Simulation summary

Calculations on Cd1 Mg2 O5 Zn2 (R3m) (-2% uniaxial strain parallel to [11-20]) with DFT-PBE yield a calculated band-gap energy of 0.66 eV.

Calculations on Ru1 W3 (P2/m) (+3.6% shear, axes [010] and [100]) with DFT-PBE yield a calculated band-gap energy of 0.00 eV.

Calculations on Lu1 Ni2 Si2 (I4/mmm) (lattice fixed to that of LuPt₂Si₂) with DFT-PBEsol yield a calculated band-gap energy of 0.00 eV.

Calculations on Co2 Ir1 Si4 Ti1 (Pm) (under 8 GPa pressure) with DFT-PBE yield a calculated band-gap energy of 0.00 eV.